First-principles data

TiAg₂Al₃ (space group Pm, No. 6) / WC / density of states within about 0.2 eV of the Fermi energy 0.391 states/eV per atom
Ca₂PtZn (space group Amm2, No. 38) / PBEsol / density of states within about 0.2 eV of the Fermi energy 0.556 states/eV per atom / average vF 4.558 10⁵ m/s / modulus of rigidity (Hill average) 22.59 GPa / Hill-averaged Young's modulus 58.72 GPa / intraband plasma frequency ωp (isotropic average) 4.285 eV / orientationally averaged ρλ figure of merit 15.61 10⁻¹⁶ Ω m²
1T-VSe2 (space group P-3m1), -0.8% biaxial strain in the (0001) plane / r2SCAN+D3(BJ)+SOC / density of states within about 0.2 eV of the Fermi energy 0.517 states/eV per atom / highest spin magnetic moment among all atomic sites 1.314 μ_B / magnitude of the largest atomic orbital magnetic moment 0.026 μ_B
Hf3S2Se3Te (space group P3m1), -1.6% biaxial strain in the (0001) plane / TASK / density of states within about 0.2 eV of the Fermi energy 0.137 states/eV per atom
YAgCu (space group I4mm, No. 107) / HSE06 / density of states within about 0.2 eV of the Fermi energy 0.337 states/eV per atom / average vF 6.490 10⁵ m/s / modulus of rigidity (Hill average) 30.80 GPa / Hill-averaged Young's modulus 81.41 GPa / elastic stiffness constant C11 99.96 GPa / elastic stiffness constant C12 55.79 GPa
Cu₂InSnSb₂ (space group R3m, No. 160) / LDA / density of states within about 0.2 eV of the Fermi energy 0.405 states/eV per atom
HfTiSe2Te2 (space group Pm), +1.5% biaxial strain in the (100) plane, other dimensions held / OFR2 / density of states within about 0.2 eV of the Fermi energy 0.306 states/eV per atom
Ga₅N₂AsSb₂ (space group Cm, No. 8) / r2SCAN+SOC / density of states within about 0.2 eV of the Fermi energy 0.078 states/eV per atom